First-principles data

We ran LDA on r2SCAN+rVV10 geometries on a RuAl(110)/Pca2_1-Hf0.5Zr0.5O2(001)/RuAl(110) heterostructure under short-circuit boundary conditions (8 cation planes thick, ordered alloy, CsCl-type RuAl strained to fit the film, abrupt single-domain model, polarization counted from cubic fluorite, with 1/2 O added and 1/2 H added for each outermost cation at its top interface, polarized away from the top interface) (remark: not checked against measurements; includes any change in the interface's reconstruction) and found that its interface hydroxylation energy vs. O2 and H2 at 0 K, without corrections is -4.59 eV per OH added.

When an MFM capacitor at 0 V (ferroelectric: Pca21 Hf0.5Zr0.5O2 (001), both electrodes: Si-terminated CoSi2 (001)) (8 cation planes thick, ordered alloy, fluorite-type CoSi2 strained to fit the film, abrupt single-domain model, polarization counted from cubic fluorite, with 1/2 O added and 1/2 H added for each outermost cation at its top interface, polarized toward the top interface) is calculated with LDA on r2SCAN+rVV10 geometries (remark: not checked against measurements; the electrode is strained by up to 5.1%; an electrode reconstructed; includes any change in the interface's reconstruction), the interface hydroxylation energy vs. O2 and H2 at 0 K, without corrections is -4.43 eV per OH added.